titanium monocarbide (TiC) (No. 225), (110) facet, Ti site 0.13 Å under the highest surface atom, optimized 1×1 slab, 15.3 Å thick, cut between layers with spacing d = 1.53 Å, Ti + C termination at both top and bottom by DFT (r2SCAN) => outward displacement from the ideal bulk position -0.14 angstrom, in-plane displacement from the bulk position 0.00 angstrom, net Bader charge 1.66 e, closest Ti-C contact 2.025 angstrom
nitrogen substituting for oxygen near the interface of amorphous SiO2 on amorphous InGaZnO4, model 2, a-SiO2 side of interface 1, d = 1.8 Å by DFT (r2SCAN) (remark: one site in one model; the same calculation in HSE06 missed its lab check) => (+2/+1) charge transition level above the VBM of amorphous InGaZnO4 0.15 eV, (+1/0) charge transition level above the VBM of amorphous InGaZnO4 0.44 eV
partially F-terminated AlN(0001) (three F to every four top Al atoms), Si atom (in Cl3Si; bonded to 3 Cl, and to F of the surface) of reacted SiCl4 (split into Cl3Si (on F) and Cl (on Al)), coverage 1.00 × 10¹⁴ cm⁻² by r2SCAN ΔSCF on r2SCAN+rVV10 geometries (remark: not checked against measurements; the slab has an unscreened polarization field; other products may be lower) => ΔEB(Si 2p3/2) relative to Si bound to 4 Cl in SiCl4(g) 0.77 eV, initial-state contribution to the Si 2p3/2 core-level shift relative to Si bonded to 4 Cl in gas-phase SiCl4 1.58 eV, final-state contribution to the Si 2p3/2 core-level shift relative to Si bonded to 4 Cl in gas-phase SiCl4 -0.81 eV
h-boron nitride (No. 194), O_i by r2SCAN+rVV10 with HSE06 band edges (remark: a further charge may be stable; a lower state may be missing) => highest stable charge state 0.00 e, lowest charge state that is stable -2 e